Calculated properties

Within EAM (force field), hexagonal Mg$_2$Pd (space group P6$_2$22) (remark: doubtful: it relaxed to a cell whose proportions differ from the given one's by over 8%) is found to have an elastic constant C$_{44}$ of 5.29 GPa, a ν$_{VRH}$ of 0.407, a polycrystalline P-wave velocity of 4.261 km s⁻¹, a v$_t$ (polycrystal) of 1.690 km s⁻¹ and an elastic-constant Debye temperature T$_D$ of 208.4 K.
Within PBEsol, trigonal GaInSb$_2$ (space group P3m1) (remark: doubtful) is found to have an elastic constant C$_{44}$ of 19.80 GPa, a ν$_{VRH}$ of 0.273, an estimated Vickers hardness (empirical correlation) of 3.698 GPa, a polycrystalline P-wave velocity of 3.736 km s⁻¹, a v$_t$ (polycrystal) of 2.086 km s⁻¹ and an elastic-constant Debye temperature T$_D$ of 218.8 K.
tetragonal GeSi$_6$Sn (space group P-42m) was studied in MACE-MPA-0 (machine-learned potential), where its elastic constant C$_{44}$ equals 45.12 GPa, its ν$_{VRH}$ equals 0.289, its estimated Vickers hardness (empirical correlation) equals 5.805 GPa, its polycrystalline P-wave velocity equals 6.253 km s⁻¹, its v$_t$ (polycrystal) equals 3.406 km s⁻¹ and its elastic-constant Debye temperature T$_D$ equals 400.4 K.
Within PET-OMAD-S (machine-learned potential), In4GaAlN6 (space group P3m1, trigonal) is found to have an elastic constant C$_{44}$ of 50.18 GPa, a ν$_{VRH}$ of 0.320, an estimated Vickers hardness (empirical correlation) of 8.963 GPa, a polycrystalline P-wave velocity of 5.941 km s⁻¹, a v$_t$ (polycrystal) of 3.059 km s⁻¹ and an elastic-constant Debye temperature T$_D$ of 423.5 K.
tetragonal Au$_2$CsNa (space group P4/mmm) was studied in PET-OMat-S (machine-learned potential), where its elastic constant C$_{44}$ equals 7.36 GPa.
Within WC, trigonal AsIn$_2$P (space group P3m1) is found to have an elastic constant C$_{44}$ of 23.10 GPa, a ν$_{VRH}$ of 0.300, an estimated Vickers hardness (empirical correlation) of 4.302 GPa, a polycrystalline P-wave velocity of 4.404 km s⁻¹, a v$_t$ (polycrystal) of 2.355 km s⁻¹ and an elastic-constant Debye temperature T$_D$ of 260.7 K.
Within PET-OMAD-S (machine-learned potential), trigonal In$_2$PSb (space group P3m1) is found to have an elastic constant C$_{44}$ of 16.77 GPa, a ν$_{VRH}$ of 0.320, an estimated Vickers hardness (empirical correlation) of 3.088 GPa, a polycrystalline P-wave velocity of 3.805 km s⁻¹, a v$_t$ (polycrystal) of 1.958 km s⁻¹ and an elastic-constant Debye temperature T$_D$ of 210.7 K.
hexagonal C$_3$NbTa$_2$ (space group P-62c) (on the lattice of Ta2NbN3) was studied in PET-OMat-S (machine-learned potential), where its elastic constant C$_{44}$ equals 151.3 GPa.